r²SCAN and r²SCAN+rVV10 predicts that γ-Zr(H2PO4)(PO4)·2H2O (remark: signs depend on the cell's orientation) has an electrons' part of the Pockels coefficient (r43) of 0.01 pm/V, an electrons' part of the Pockels coefficient (r22) of -0.28 pm/V, an electrons' part of the Pockels coefficient (r52) of -0.03 pm/V, an electrons' part of the Pockels coefficient (r32) of 0.01 pm/V, an electrons' part of the Pockels coefficient (r12) of 0.10 pm/V and an electrons' part of the Pockels coefficient (r61) of 0.11 pm/V. r²SCAN predicts that Be2SnGeAs4 (I-4) (remark: signs depend on the cell's orientation) has an electrons' part of the Pockels coefficient (r63) of -1.59 pm/V, an electrons' part of the Pockels coefficient (r41) of -1.65 pm/V, an electrons' part of the Pockels coefficient (r51) of 0.29 pm/V and an electrons' part of the Pockels coefficient (r13) of 0.28 pm/V. r²SCAN predicts that NiNaIO6 (P312, trigonal) (remark: signs depend on the cell's orientation) has an electrons' part of the Pockels coefficient (r22) of -1.68 pm/V and an electrons' part of the Pockels coefficient (r41) of 0.00 pm/V. r²SCAN and r²SCAN+rVV10 predicts that BiAuSrBa (F-43m, cubic) (remark: signs depend on the cell's orientation) has an electrons' part of the Pockels coefficient (r41) of 0.52 pm/V. r²SCAN predicts that ZnS (P3m1, trigonal) (remark: signs depend on the cell's orientation) has an electrons' part of the Pockels coefficient (r33) of -1.55 pm/V, an electrons' part of the Pockels coefficient (r22) of 0.83 pm/V, an electrons' part of the Pockels coefficient (r13) of 0.73 pm/V and an electrons' part of the Pockels coefficient (r51) of 0.73 pm/V. r²SCAN predicts that Y3Lu5O12 (I2_12_12_1, orthorhombic) (remark: signs depend on the cell's orientation) has an electrons' part of the Pockels coefficient (r41) of -0.04 pm/V, an electrons' part of the Pockels coefficient (r63) of -0.04 pm/V and an electrons' part of the Pockels coefficient (r52) of -0.04 pm/V. r²SCAN gives TiCu4Se4 (I-42m, tetragonal) (remark: signs depend on the cell's orientation) an electrons' part of the Pockels coefficient (r63) of 4.85 pm/V and an electrons' part of the Pockels coefficient (r41) of 4.74 pm/V. r²SCAN predicts that Ag2BiAlS4 (Pmn21) (remark: signs depend on the cell's orientation) has an electrons' part of the Pockels coefficient (r51) of 1.67 pm/V, an electrons' part of the Pockels coefficient (r13) of 1.44 pm/V, an electrons' part of the Pockels coefficient (r42) of 1.10 pm/V, an electrons' part of the Pockels coefficient (r23) of 1.26 pm/V and an electrons' part of the Pockels coefficient (r33) of -2.24 pm/V. r²SCAN predicts that NbTaLi2O6 (R3, rhombohedral) (remark: signs depend on the cell's orientation) has an electrons' part of the Pockels coefficient (r33) of 3.37 pm/V, an electrons' part of the Pockels coefficient (r51) of 0.77 pm/V, an electrons' part of the Pockels coefficient (r13) of 0.76 pm/V, an electrons' part of the Pockels coefficient (r22) of 0.01 pm/V, an electrons' part of the Pockels coefficient (r11) of -0.08 pm/V and an electrons' part of the Pockels coefficient (r41) of 0.00 pm/V. r²SCAN gives Na2ZnSiO4 (Pna21) (remark: signs depend on the cell's orientation) an electrons' part of the Pockels coefficient (r42) of 0.17 pm/V, an electrons' part of the Pockels coefficient (r23) of 0.17 pm/V, an electrons' part of the Pockels coefficient (r51) of -0.18 pm/V, an electrons' part of the Pockels coefficient (r13) of -0.18 pm/V and an electrons' part of the Pockels coefficient (r33) of -0.03 pm/V. r²SCAN predicts that IrSi3P2 (P1, triclinic) (remark: signs depend on the cell's orientation) has an electrons' part of the Pockels coefficient (r33) of 1.56 pm/V, an electrons' part of the Pockels coefficient (r53) of 0.69 pm/V, an electrons' part of the Pockels coefficient (r12) of 0.55 pm/V, an electrons' part of the Pockels coefficient (r31) of 0.71 pm/V, an electrons' part of the Pockels coefficient (r61) of 0.54 pm/V and an electrons' part of the Pockels coefficient (r11) of -0.48 pm/V. r²SCAN gives CdMg3S4 (P-43m, cubic) (remark: signs depend on the cell's orientation) an electrons' part of the Pockels coefficient (r41) of -0.85 pm/V. r²SCAN predicts that HfIn2MgO6 (R3, rhombohedral) (remark: signs depend on the cell's orientation) has an electrons' part of the Pockels coefficient (r33) of 0.37 pm/V, an electrons' part of the Pockels coefficient (r13) of -0.05 pm/V, an electrons' part of the Pockels coefficient (r11) of -0.43 pm/V, an electrons' part of the Pockels coefficient (r51) of -0.05 pm/V, an electrons' part of the Pockels coefficient (r41) of 0.00 pm/V and an electrons' part of the Pockels coefficient (r22) of -0.39 pm/V. r²SCAN predicts that gamma-AlLiSiO4 (remark: signs depend on the cell's orientation) has an electrons' part of the Pockels coefficient (r33) of 0.15 pm/V, an electrons' part of the Pockels coefficient (r13) of -0.08 pm/V, an electrons' part of the Pockels coefficient (r31) of 0.08 pm/V, an electrons' part of the Pockels coefficient (r51) of -0.08 pm/V, an electrons' part of the Pockels coefficient (r62) of 0.05 pm/V and an electrons' part of the Pockels coefficient (r53) of 0.08 pm/V. r²SCAN and r²SCAN+rVV10 predicts that In2Y2SeS3 (P3m1, trigonal) (remark: signs depend on the cell's orientation) has an electrons' part of the Pockels coefficient (r33) of -0.80 pm/V, an electrons' part of the Pockels coefficient (r22) of -0.29 pm/V, an electrons' part of the Pockels coefficient (r13) of -0.09 pm/V and an electrons' part of the Pockels coefficient (r51) of -0.08 pm/V. r²SCAN predicts that wurtz-stannite CdLi2GeO4 (remark: signs depend on the cell's orientation) has an electrons' part of the Pockels coefficient (r33) of -0.61 pm/V, an electrons' part of the Pockels coefficient (r23) of 0.15 pm/V, an electrons' part of the Pockels coefficient (r13) of -0.05 pm/V, an electrons' part of the Pockels coefficient (r42) of 0.14 pm/V and an electrons' part of the Pockels coefficient (r51) of -0.06 pm/V. r²SCAN gives Li2O2 (P-62m, hexagonal) (remark: signs depend on the cell's orientation) an electrons' part of the Pockels coefficient (r11) of 0.27 pm/V. r²SCAN gives 6H-ZnSe (P63mc) (remark: signs depend on the cell's orientation) an electrons' part of the Pockels coefficient (r33) of -2.53 pm/V, an electrons' part of the Pockels coefficient (r13) of 1.20 pm/V and an electrons' part of the Pockels coefficient (r51) of 1.19 pm/V. r²SCAN gives WZrCu6S8 (F-43m, cubic) (remark: signs depend on the cell's orientation) an electrons' part of the Pockels coefficient (r41) of -0.14 pm/V. r²SCAN gives huntite-type ErAl3B4O12 (remark: signs depend on the cell's orientation) an electrons' part of the Pockels coefficient (r11) of -0.70 pm/V and an electrons' part of the Pockels coefficient (r41) of 0.00 pm/V. r²SCAN and r²SCAN+rVV10 predicts that SeS2 (C2, monoclinic) (remark: signs depend on the cell's orientation) has an electrons' part of the Pockels coefficient (r63) of -2.47 pm/V, an electrons' part of the Pockels coefficient (r43) of -1.43 pm/V, an electrons' part of the Pockels coefficient (r52) of -1.65 pm/V, an electrons' part of the Pockels coefficient (r12) of -1.11 pm/V, an electrons' part of the Pockels coefficient (r41) of -1.31 pm/V and an electrons' part of the Pockels coefficient (r32) of -1.23 pm/V. r²SCAN and r²SCAN+rVV10 predicts that K3AsS3 (P2_13, cubic) (remark: signs depend on the cell's orientation) has an electrons' part of the Pockels coefficient (r41) of 0.17 pm/V. r²SCAN and r²SCAN+rVV10 gives GaS (P-6m2) (remark: signs depend on the cell's orientation) an electrons' part of the Pockels coefficient (r22) of 1.90 pm/V. r²SCAN gives ZnCdS2 (I-42d, tetragonal) (remark: signs depend on the cell's orientation) an electrons' part of the Pockels coefficient (r63) of -1.72 pm/V and an electrons' part of the Pockels coefficient (r41) of -1.74 pm/V.